Computed values

amorphous InGaZnO4 generated with a cooling rate of 270 K/ps, Ga atom (neighbours O at 1.86, 1.92, 1.93 and 2.20 Å; H at 1.59 Å; nearest metal Zn at 2.94 Å; 1.59 Å from the defect) at interstitial H (charge -1; as H on metal; nearest metals Ga at 1.6 Å, Zn at 2.3 Å, Zn at 2.5 Å, In at 3.1 Å and Ga at 3.1 Å) / LAK ΔSCF on r²SCAN geometries (remark: not checked against measurements; a learned potential made the glass; usually not the lowest form at this charge; without the cell's charged background, about 0.2 eV higher per unit of positive charge) / Ga 2p XPS binding energy shift vs. the mean over Ga atoms in the defect-free film: -0.31 eV